Formula  Space group  Case  Theory  Remark  Result
Br2 Cl2 Li1 Tl1  Cm, #8  1 + 1 superlattice  rev-vdW-DF2  doubtful  orientationally averaged effective hole mass (harmonic average) 1.124 m_0
Se3 Ta1 Te1  Ama2, #40  -  HSE  -  E_f -0.49 eV per atom
As1 Fr1 Zn1  P-6m2, #187  -  r²SCAN+SOC  -  cell volume per atom 31.7 Å³ per atom
Cr4AlGa  P4/nmm  2 + 2 superlattice  AM05  -  E_f -0.10 eV per atom
aluminum orthoniobate  Fd-3m, #227  -  PET-MAD-S 1.6 (machine-learned potential)  -  G_VRH 56.87 GPa; isotropic Young's modulus in the Voigt–Reuss–Hill (VRH) scheme 155.0 GPa; C11 224.3 GPa; C12 169.6 GPa; C44 92.41 GPa; maximum zone-centre phonon frequency ω_max of the modelled cell 979.6 cm^-1
Ir1 La1 Pd1 Sb2  P4/nmm, #129  -  GGA-PBEsol  -  E_f -0.84 eV per atom
Co2 In1 S2  I4/mmm, #139  -  MS-PBEl  -  near-Fermi-level density of states (DOS, window half-width ≈ 0.4 eV) 0.651 states/eV per atom; spin polarisation in the vicinity of the Fermi level 20.56 %; largest atomic spin magnetic moment 0.795 μB
Mg2 S1 Se3 Zn2  Cm, #8  -  GGA-PBEsol  -  cell volume per atom 23.4 Å³ per atom
Au1 Cu1 Mg4 Sr2  C2/m, #12  2 + 2 superlattice  r²SCAN  -  mass per unit volume 4.301 g/cm3; average nearest-neighbor distance 2.891 Å; lattice parameter a 11.35 Å; lattice parameter b 4.348 Å; length of lattice vector c 16.68 Å; lattice parameter β (conventional cell) 90.01 degrees
Al1 Pd1 Tc1 Ti1  F-43m, #216  -  r²SCAN  doubtful: the average over energy may be far from the value at the Fermi level itself, and can even change the other way  near-Fermi-level density of states (DOS, window half-width ≈ 0.4 eV) 0.211 states/eV per atom
Cr3 Mo3 Si2  R-3, #148  2 + 2 superlattice  mBEEF  -  E_f -0.13 eV per atom
Mg2 O6 Ti1 Zr1  R3, #146  2 + 2 superlattice  GGA-PBEsol  -  E_f -3.12 eV per atom